Computed values

perovskite KTaO₃
functional: DD-RSH-CAM with spin-orbit coupling
theoretical bandgap difference (lowest direct − fundamental, DD-RSH-CAM): 0.62 eV

KI (100) grown on SrGd₂O₄ (001)
functional: r²SCAN+rVV10
ideal work of separation: 0.441 J/m²
minimum distance across the interface d_min: 2.72 Å
interface dipole: -0.0691 eV